## Fe₄SeS₅ (C2, monoclinic)
HSE results
remark: doubtful: it includes the strain energy of another functional's geometry
energy of formation: -0.07 eV/atom

## TaNbWMo (F-43m)
r²SCAN results
energy of formation: -0.11 eV/atom

## KNaTa₂S₆ (Cm, monoclinic)
GGA-PBEsol results
energy of formation: -1.03 eV/atom

## Y₂FeRu₃As₂P₂ (C2, monoclinic)
HSE results
energy of formation: -0.93 eV/atom

## HgIrCl₆ (C2, monoclinic), 2D slab, 1 layer
vdW-DF-cx results
energy of formation: -0.68 eV/atom

## Nb₃Mo₂Ru (Cmmm, orthorhombic)
r²SCAN results
energy of formation: -0.24 eV/atom

## Nb6AsPS12 (Pm)
r²SCAN results
energy of formation: -0.86 eV/atom

## InGa3Te10 (Cm)
PET-OMAD-S+D3(BJ) (machine-learned potential) results
energy of formation: -0.17 eV/atom

## TiNi₃Zn₂ (P4/mmm, tetragonal)
OFR2 results
remark: doubtful: it includes the strain energy of another functional's geometry
energy of formation: -0.30 eV/atom

## Ba₂Ta₁₅O₃₂ (R3̄, rhombohedral)
r²SCAN results
energy of formation: -3.01 eV/atom

## U₄Sb₄Bi₃As (I4̄2m, tetragonal)
GGA-PBEsol results
energy of formation: -0.08 eV/atom

## HfZr₃Ti₂Ni₂ (I4mm, tetragonal)
optB88-vdW results
remark: doubtful: it includes the strain energy of another functional's geometry
energy of formation: -0.19 eV/atom

## ilmenite-type NiTiO₃
GGA-PBEsol results
remark: not the ground state
energy of formation: -2.13 eV/atom
expt.: formation enthalpy = -2.4924 eV/atom (298 K)

## Y₄Cu₃AgSe₈ (P3m1, trigonal)
r²SCAN results
energy of formation: -1.43 eV/atom

## MgZr₂Au₃ (P4/mmm, tetragonal)
LDA results
remark: doubtful: it includes the strain energy of another functional's geometry
energy of formation: -0.59 eV/atom

## BaSrSnO₄ (Cmcm, orthorhombic)
r²SCAN results
energy of formation: -2.65 eV/atom

## Hf₂Co₃Al (P6₃/mmc, hexagonal)
AM05 results
remark: doubtful: it includes the strain energy of another functional's geometry
energy of formation: -0.52 eV/atom

## MoPt2SiGe2 (Pmc21)
mBEEF results
remark: doubtful: it includes the strain energy of another functional's geometry
energy of formation: -0.52 eV/atom

## Sr3As2P (P-62m)
MACE-MPA-0 (machine-learned potential) results
energy of formation: -1.08 eV/atom

## chalcopyrite AgAlSe₂
AM05 results
remark: doubtful: it includes the strain energy of another functional's geometry
energy of formation: -0.55 eV/atom

## Li3Ca2Sc3 (Amm2)
HSE results
energy of formation: 0.31 eV/atom

## D1a WNi₄
LDA results
remark: doubtful: it includes the strain energy of another functional's geometry
energy of formation: -0.14 eV/atom

## In₃Al₂As₅ (C2/m, monoclinic)
LDA results
remark: doubtful: it includes the strain energy of another functional's geometry
energy of formation: -0.15 eV/atom

## GaVO₄ (C2/m, monoclinic)
HSE results
energy of formation: -2.17 eV/atom